Simulation summary

Within r2SCAN, calibrated, AgInSn2S6 [C2/m] (element: Sn) is found to have an isomer shift of ¹¹⁹Sn of 1.18 mm/s.